Simulation summary

A small electron polaron in antiperovskite Ca3OSn was studied in r²SCAN (remark: no self-trapped carrier was found), where its EST equals 0.00 eV. Within r²SCAN, a small electron polaron in AgCaS3Sc (space group No. 11) (remark: no self-trapped carrier was found) is found to have an EST of 0.00 eV. A self-trapped hole polaron in CdSb-type SbZn was studied in r²SCAN (remark: no self-trapped carrier was found), where its EST equals 0.00 eV. Within r²SCAN, a small electron polaron in BGO (Bi4Ge3O12) is found to have an EST of 0.43 eV, a level position below the CBM of 2.33 eV, an energy cost of the lattice distortion of 1.90 eV and a hopping barrier of 0.43 eV. A small electron polaron in CdCu4S8Sn2Zn (space group No. 111) was studied in r²SCAN (remark: no self-trapped carrier was found), where its EST equals 0.00 eV. A self-trapped hole polaron in DyKS2 (space group No. 166) was studied in r²SCAN+rVV10 (remark: no self-trapped carrier was found), where its EST equals 0.00 eV. Within r²SCAN, a small electron polaron in BBiO3 (space group No. 14) is found to have an EST of 0.75 eV, a level position below the CBM of 2.32 eV, an energy cost of the lattice distortion of 1.57 eV and a hopping barrier of 0.30 eV. Within r²SCAN+rVV10, a self-trapped hole polaron in AgInSTe (space group No. 9) (remark: no self-trapped carrier was found) is found to have an EST of 0.00 eV. Within r²SCAN, a self-trapped hole polaron in BeP2 (space group No. 15) (remark: no self-trapped carrier was found) is found to have an EST of 0.00 eV. A small electron polaron in F4MgSr (space group No. 36) was studied in r²SCAN, where its EST equals 0.13 eV, its level position below the CBM equals 2.56 eV and its energy cost of the lattice distortion equals 2.43 eV. Within r²SCAN+rVV10, a self-trapped hole polaron in AgTe2Y (space group No. 113) (remark: no self-trapped carrier was found) is found to have an EST of 0.00 eV. Within r²SCAN, a small electron polaron in MgSc2Se4 spinel (remark: no self-trapped carrier was found) is found to have an EST of 0.00 eV.